[LDA] tetragonal Pb4SnTe5 (lead tin telluride) (I4/mmm), (1 0 0)-oriented surface, 9.1 Å thick film: electron affinity = 4.18 eV